According to HSE06 on r2SCAN+rVV10 geometries, 2H-MoS2:I (P63/mmc, [I] = 7.7×10²⁰ cm⁻³, 2.08% of S sites) (ordered uncharged dopants in a bulk layered crystal, r2SCAN+rVV10-optimized lattice of the undoped material, spin-orbit effects ignored) (remark: not checked against measurements; its carriers are neither clearly free nor bound) has an energy of the K conduction-band valley above the conduction-band minimum (undoped host) of 0.001 eV and a doping-induced change in the energy of the K electron valley above the conduction band edge of 0.126 eV. According to TASK on r2SCAN+rVV10 geometries, 2H-MoTe2:F (P63/mmc, [F] = 5.4×10²⁰ cm⁻³, 2.08% of Te sites) (bulk van der Waals crystal, ordered neutral dopants, lattice fixed at undoped-host r2SCAN+rVV10 values, m (Cs) site, without spin-orbit coupling) (remark: not checked against measurements; another form is close in energy, and other methods may prefer it) has an energy of the K conduction-band valley above the conduction-band minimum (undoped host) of 0.027 eV, an energy separation of the K valence valley below the VBM in the pristine host of 0.040 eV and a doping-induced change in the energy separation between the valence band maximum and the valence valley at K of 0.017 eV. At the HSE06 on r2SCAN+rVV10 geometries level, 2H-MoS2:Sb (P63/mmc, 6.25% S-site substitution, [Sb] = 2.3×10²¹ cm⁻³) (ordered uncharged dopants in a bulk layered crystal, r2SCAN+rVV10-optimized lattice of the undoped material, spin-orbit effects ignored) (remark: not checked against measurements; its carriers just fill a band of the ordered array, and might be free in a random alloy) shows an energy of the K conduction-band valley above the conduction-band minimum (undoped host) of 0.002 eV. At the LAK on r2SCAN+rVV10 geometries level, 2H-MoS2:F (P63/mmc, 6.25% S-site substitution, [F] = 2.3×10²¹ cm⁻³) (bulk van der Waals crystal, ordered neutral dopants, lattice fixed at undoped-host r2SCAN+rVV10 values, m (Cs) site, without spin-orbit coupling) (remark: not checked against measurements; another form is close in energy, and other methods may prefer it) shows an energy of the K conduction-band valley above the conduction-band minimum (undoped host) of 0.039 eV and a doping-induced change in the energy of the K electron valley above the conduction band edge of -0.034 eV. According to r2SCAN on r2SCAN+rVV10 geometries, 2H-MoTe2:F (P63/mmc, 6.25% Te-site substitution, [F] = 1.6×10²¹ cm⁻³) (bulk van der Waals crystal, ordered neutral dopants, lattice fixed at undoped-host r2SCAN+rVV10 values, 3m site, without spin-orbit coupling) (remark: not checked against measurements; another form is close in energy, and other methods may prefer it) has an energy of the K conduction-band valley above the conduction-band minimum (undoped host) of 0.139 eV and an energy separation of the K valence valley below the VBM in the pristine host of 0.071 eV.